{"compound": "tetragonal Ga3 La1 Ni1", "space_group": "I4mm, #107", "system": "zinc substituting for gallium (6-fold site), 1 in 15", "method": "r2SCAN", "a-axis lattice constant [angstrom]": 4.280, "length of lattice vector c [angstrom]": 10.21, "average bond length at the dopant site (2 nearest neighbors) [angstrom]": 2.455, "relative change in volume per atom [%]": -0.144}
{"compound": "trigonal Al2 O9 Sr3 Zr1", "space_group": "P3̄m1, #164", "system": "neutral oxygen vacancy defect (next to 1 Al and 1 Zr), 45-atom cell", "method": "r2SCAN", "near-Fermi-level density of states (DOS, window half-width ≈ 0.4 eV) [states/eV per atom]": 0.434}
{"compound": "hexagonal Co4 Ni3", "space_group": "P6₃/m, #176", "system": "(0001) face, 4.0 Å film", "method": "PBEsol", "γ_surf [J/m²]": 2.39}
{"compound": "BaScAuSe3", "space_group": "P21/m", "method": "PBEsol", "remark": "without LO-TO splitting", "top zone-centre optical mode [1/cm]": 251}
{"compound": "HgZn4Se2Te3", "space_group": "R3m", "system": "(11-20) surface, 4.2 Å film", "method": "HISS", "remark": "doubtful: it includes the strain energy of another functional's geometry", "γ_surf [J/m²]": 0.19}
{"compound": "ScHf4N4", "space_group": "I4/m", "system": "(001) surface, 9.0 Å film", "method": "MS-B86bl", "remark": "doubtful: it includes the strain energy of another functional's geometry", "γ_surf [J/m²]": 1.49}
{"compound": "orthorhombic Cd1 Pb3 Se1 Te3", "space_group": "Pmmm, #47", "system": "gallium substituting for cadmium, 1 in 4", "method": "r2SCAN", "a-axis lattice constant [angstrom]": 4.451, "unit-cell parameter b [angstrom]": 6.372, "length of lattice vector c [angstrom]": 8.937, "relative change in volume per atom [%]": -0.312}
{"compound": "monoclinic F1 O3 Se1 Y1", "space_group": "P2₁/m, #11", "system": "(010) face, 10.5 Å film", "method": "CHGNet 0.3.0 (machine-learned potential)", "γ_surf [J/m²]": 0.29}
{"compound": "tetragonal Ba2 I2 Mg1 S2", "space_group": "I4/mmm, #139", "method": "MACE-MPA-0 (machine-learned potential)", "GH [GPa]": 18.32, "Hill Young's modulus EH [GPa]": 46.66, "elastic stiffness coefficient c11 [GPa]": 66.96, "elastic stiffness coefficient c12 [GPa]": 26.98, "elastic stiffness coefficient c13 [GPa]": 18.20, "elastic stiffness coefficient c33 [GPa]": 52.84}
{"compound": "tetragonal Co2 Pt1", "space_group": "I4₁/amd, #141", "method": "r2SCAN", "near-Fermi-level density of states (DOS, window half-width ≈ 0.4 eV) [states/eV per atom]": 0.877, "spin polarization P close to the Fermi level [%]": -75.07, "highest spin moment of any atom [μ_B]": 2.066}
{"compound": "In5GaN4Sb2", "space_group": "Cm", "method": "r2SCAN", "enthalpy of formation [eV/atom]": 0.05}
{"compound": "MgAgCl3", "space_group": "R-3", "system": "(11-20) surface, 13.0 Å film", "method": "r2SCAN+D3(BJ)", "IP [eV]": 7.24}